First-principles data

r2SCAN, with independent particles run on tetragonal CoSn₂ (space group I4/mcm, tetragonal) finished: film k at 365 nm = 3.89, n_film(365 nm) = 3.98
r2SCAN+U with the gap of HSE06, with independent particles run on monoclinic Ca₂MnTiO₆ (space group P2₁/c, monoclinic) finished: film k at 365 nm = 0.25, n_film(365 nm) = 3.03
r2SCAN+rVV10, with independent particles run on monoclinic Sc₄SiTe₃ (space group P2/c, monoclinic) finished: film k at 365 nm = 1.61, n_film(365 nm) = 2.84
r2SCAN, with independent particles run on monoclinic Ca₂Pt₆Si (space group C2/m, monoclinic) finished: film k at 365 nm = 2.68, n_film(365 nm) = 2.05
r2SCAN, with independent particles run on tetragonal Fe₉ZnGe₂ (space group P4/mmm, tetragonal) finished: film k at 365 nm = 2.70, n_film(365 nm) = 1.89
r2SCAN, with independent particles run on tetragonal GdBi (space group P4/mmm, tetragonal) finished: film k at 365 nm = 2.37, n_film(365 nm) = 2.75
r2SCAN, with independent particles run on Mo2As3P (space group Cm) finished: film k at 365 nm = 2.53, n_film(365 nm) = 4.41
r2SCAN, with independent particles run on Ta5GeSi2 (space group I4/mcm) finished: film k at 365 nm = 2.29, n_film(365 nm) = 2.91
r2SCAN with the gap of HSE06, with independent particles run on monoclinic CuMgS₃ (space group C2/c, monoclinic) finished: film k at 365 nm = 0.78, n_film(365 nm) = 2.66
r2SCAN, with independent particles run on cubic Ni₃Si (space group Pm3̄n, cubic) finished: film k at 365 nm = 2.20, n_film(365 nm) = 1.99
r2SCAN, with independent particles run on InN (space group F-43m) finished: film k at 365 nm = 0.57, n_film(365 nm) = 2.52
r2SCAN, with independent particles run on monoclinic Cr₂TiS₄ (space group C2/m, monoclinic) finished: film k at 365 nm = 1.29, n_film(365 nm) = 2.97
r2SCAN+rVV10 with the gap of HSE06, with independent particles run on In2GeTe (space group I-42d) finished: film k at 365 nm = 1.87, n_film(365 nm) = 3.37
r2SCAN, with independent particles run on trigonal TiMnAs₂ (space group P3̄m1, trigonal) finished: film k at 365 nm = 2.34, n_film(365 nm) = 2.65
r2SCAN, with independent particles run on Co2NbGa (space group F-43m) finished: film k at 365 nm = 2.99, n_film(365 nm) = 2.63
r2SCAN+rVV10, with independent particles run on hexagonal CaNb₆Sn₆ (space group P6/mmm, hexagonal) finished: film k at 365 nm = 2.32, n_film(365 nm) = 2.91
r2SCAN, with independent particles run on monoclinic MnAuSe₄ (space group P2/m, monoclinic) finished: film k at 365 nm = 1.88, n_film(365 nm) = 2.51
r2SCAN, with independent particles run on orthorhombic Tl₂In (space group Cmmm, orthorhombic) finished: film k at 365 nm = 3.14, n_film(365 nm) = 0.80
r2SCAN, with independent particles run on Fe3Pt4Ga (space group P4/mmm) finished: film k at 365 nm = 2.89, n_film(365 nm) = 2.41
r2SCAN+rVV10, with independent particles run on Ta2VSe6 (space group C2/m) finished: film k at 365 nm = 1.16, n_film(365 nm) = 2.85
r2SCAN with the gap of HSE06, with independent particles run on tetragonal Tl₃FeCl₅ (space group I4/mcm, tetragonal) finished: film k at 365 nm = 0.00, n_film(365 nm) = 1.99
r2SCAN, with independent particles run on CuAlOSe (space group P4/nmm) finished: film k at 365 nm = 1.43, n_film(365 nm) = 1.91
r2SCAN+rVV10, with independent particles run on orthorhombic ZnGa₂ (space group Fddd, orthorhombic) finished: film k at 365 nm = 4.58, n_film(365 nm) = 0.86
r2SCAN, with independent particles run on sigma-Ta₂Al (space group P4₂/mnm, tetragonal) finished: film k at 365 nm = 2.78, n_film(365 nm) = 2.38
r2SCAN+rVV10, with independent particles run on orthorhombic Tl₂PdSe₂ (space group Pbam, orthorhombic) finished: film k at 365 nm = 2.17, n_film(365 nm) = 2.87
r2SCAN, with independent particles run on rhombohedral Ti₅Ga₂C₃ (space group R3̄m, rhombohedral) finished: film k at 365 nm = 2.40, n_film(365 nm) = 2.73
r2SCAN+rVV10, with independent particles run on Au2GeTe2Se (space group Imm2) finished: film k at 365 nm = 1.73, n_film(365 nm) = 2.82
r2SCAN+U with the gap of HSE06, with independent particles run on Pr2CuFeO6 (space group P21/c) finished: film k at 365 nm = 0.65, n_film(365 nm) = 1.88
r2SCAN, with independent particles run on Gd3Ni7B2 (space group P63/mmc) finished: film k at 365 nm = 2.80, n_film(365 nm) = 2.30
r2SCAN with the gap of HSE06, with independent particles run on monoclinic FeAsO₄ finished: film k at 365 nm = 0.00, n_film(365 nm) = 2.07